{"formula": "RuTi", "sg": "Pm-3m", "case": "dissolved Hf, rich limits set by the pure elements or spontaneous vacancies, ignoring other compounds", "xc": "RPBE on r2SCAN geometries", "remark": "the same calculation in r2SCAN missed its lab check", "activation energy for Ti-vacancy-mediated diffusion at equilibrium under Ru-rich conditions, referenced to the most stable site [eV]": 4.38, "equilibrium activation energy for diffusion by the Ti vacancy mechanism, relative to its most stable site (Ti-rich limit) [eV]": 5.86}
{"formula": "cubic TiC (titanium carbide)", "sg": "Fm-3m", "case": "Sb in solid solution, chemical potentials bounded by the elemental phases or spontaneous vacancy formation, competing compounds not considered", "xc": "RPBE on r2SCAN geometries", "remark": "the same calculation in r2SCAN missed its lab check; this route is in doubt", "equilibrium activation energy for diffusion by the Ti vacancy mechanism, relative to its most stable site (Ti-rich limit) [eV]": 7.36, "activation energy for Ti-vacancy-mediated diffusion at equilibrium under C-rich conditions, referenced to the most stable site [eV]": 6.86}
{"formula": "hexagonal TiB2 (titanium diboride)", "sg": "P6/mmm", "case": "Be in solid solution, chemical potentials bounded by the elemental phases or spontaneous vacancy formation, competing compounds not considered", "xc": "optB86b-vdW on r2SCAN geometries", "remark": "the same calculation in r2SCAN missed its lab check; may not be converged with the cell's size; this route is in doubt", "equilibrium activation energy for diffusion by the Ti vacancy mechanism, relative to its most stable site (Ti-rich limit) [eV]": 14.61, "activation energy for Ti-vacancy-mediated diffusion at equilibrium under B-rich conditions, referenced to the most stable site [eV]": 6.71}
{"formula": "hexagonal Ti5Si3 (pentatitanium trisilicide)", "sg": "P6_3/mcm", "case": "La in solid solution, chemical potentials bounded by the elemental phases or spontaneous vacancy formation, competing compounds not considered", "xc": "PBEsol on r2SCAN geometries", "remark": "the same calculation in r2SCAN missed its lab check; this route is in doubt", "equilibrium activation energy for diffusion by the Ti vacancy mechanism, relative to its most stable site (Ti-rich limit) [eV]": 5.44, "activation energy for Ti-vacancy-mediated diffusion at equilibrium under Si-rich conditions, referenced to the most stable site [eV]": 4.10}
{"formula": "cubic TiN (titanium nitride)", "sg": "Fm-3m", "case": "Ir in solid solution, chemical potentials bounded by the elemental phases or spontaneous vacancy formation, competing compounds not considered", "xc": "PBEsol on r2SCAN geometries", "remark": "the same calculation in r2SCAN missed its lab check", "equilibrium activation energy for diffusion by the Ti vacancy mechanism, relative to its most stable site (Ti-rich limit) [eV]": 6.36, "activation energy for N-vacancy-mediated diffusion at equilibrium under Ti-rich conditions, referenced to the most stable site [eV]": 3.07, "activation energy for Ti-vacancy-mediated diffusion at equilibrium under N-rich conditions, referenced to the most stable site [eV]": 3.46, "equilibrium activation energy for diffusion by the N vacancy mechanism, relative to its most stable site (N-rich limit) [eV]": 10.33}
{"formula": "orthorhombic TiSi (titanium monosilicide)", "sg": "Pnma", "case": "Ni in solid solution, chemical potentials bounded by the elemental phases or spontaneous vacancy formation, competing compounds not considered", "xc": "RPBE on r2SCAN geometries", "remark": "the same calculation in r2SCAN missed its lab check", "equilibrium activation energy for diffusion by the Ti vacancy mechanism, relative to its most stable site (Ti-rich limit) [eV]": 8.66, "activation energy for Ti-vacancy-mediated diffusion at equilibrium under Si-rich conditions, referenced to the most stable site [eV]": 4.29}